Si dangling bond (backed by three O) near the interface of nitrided SiO2 on Si0.75Ge0.25(110) strained to Si, 6.1 Å into the amorphous SiO2 from interface 1, total charge 0, reaction: Si• + H2 → Si-H + H by HSE06 hybrid DFT (remark: one path at one site in one model; this method missed its lab check) → formation energy of the initial state from the neutral dangling bond and gas-phase H2 0.03 eV, transition-state energy relative to the isolated neutral dangling bond and gas-phase H2 0.49 eV, final-state energy relative to the isolated neutral dangling bond and gas-phase H2 0.36 eV, reaction energy at infinite separation of reactants and products 0.32 eV
interface model 3 of SiO2 on Si(001), Si dangling bond (backed by three Si, a centre of the Pb family) near the interface, 0.9 Å into the Si from interface 1, total charge 0, reaction: Si• + H2 → Si-H + H by HSE06 hybrid DFT (remark: one path at one site in one model; the released atom ends up bonded, not free; this method missed its lab check) → formation energy of the initial state from the neutral dangling bond and gas-phase H2 0.12 eV, transition-state energy relative to the isolated neutral dangling bond and gas-phase H2 1.26 eV, final-state energy relative to the isolated neutral dangling bond and gas-phase H2 0.62 eV, reaction energy at infinite separation of reactants and products 1.09 eV
Si3≡C• dangling bond near the SiO2/4H-SiC polar-face interfaces, model 4, 0.8 Å into the 4H-SiC from interface 2, the C face, (000-1), of 4H-SiC against SiO2, total charge 0, reaction: C• + H2 → C-H + H by LC-ωPBE (remark: one path at one site in one model; the reactants have a lower arrangement; the same calculation in HSE06 missed its lab check) → formation energy of the initial state from the neutral dangling bond and gas-phase H2 0.90 eV